Calculated properties

r2SCAN meta-GGA run on Zn2STe in R3m finished: volume per atom = 23.9 A^3/atom
r2SCAN meta-GGA run on Cr16CoNi in C2/m (remark: doubtful) finished: volume per atom = 11.3 A^3/atom
r2SCAN meta-GGA run on HfZr2Co4Si4 in Imm2 finished: volume per atom = 13.8 A^3/atom
r2SCAN meta-GGA run on V2Rh3 in Immm finished: volume per atom = 13.5 A^3/atom
r2SCAN meta-GGA run on K4HfTi3S8 in R-3m finished: volume per atom = 21.0 A^3/atom
HSE06 hybrid DFT run on K2TlFeO4 in I-4 (remark: not the ground state) finished: volume per atom = 17.7 A^3/atom
EAM (force field) run on TiTa in P4/nmm finished: volume per atom = 17.9 A^3/atom
PET-OMat-S (machine-learned potential) run on Co2ZrTi2Ge4 in C2/m finished: volume per atom = 15.3 A^3/atom
TM run on NbAl in P4/nmm finished: volume per atom = 17.0 A^3/atom
SevenNet-l3i5 (machine-learned potential) run on Ta4Nb4Cr12Co3Ni in C2/m finished: volume per atom = 13.7 A^3/atom
DFT (PBEsol) run on V4CoRu3 in Im-3m finished: volume per atom = 12.8 A^3/atom
MEAM (force field) run on Pd2Cu in I4/mmm finished: volume per atom = 13.3 A^3/atom